We ran r2SCAN on an O atom (bonded to 1 In, 1 Ga and 2 Zn; 2.59 Å from the defect) at an O vacancy holding two H (charge 0; as two H on metals; the missing O was bonded to 2 In, 1 Ga and 1 Zn; nearest metals In at 2.1 Å, Zn at 2.2 Å, Ga at 2.3 Å, In at 2.6 Å and Zn at 3.0 Å) in InGaZnO<sub>4</sub> in the amorphous phase (remark: not checked against measurements; a learned potential made the glass; with the core hole its sign may differ) and found that its initial-state O 1s core-level binding energy shift relative to the O average in the defect-free film is 0.06 eV and its O 1s binding energy shift in the initial-state approximation, relative to the same atom without the defect is 0.05 eV.